First-principles data

NaZr3TiN5 (space group C2/m, No. 12) by DFT-r2SCAN => decomposition energy (negative if stable) 26 meV per atom, DOS at E_F 0.22 per eV per atom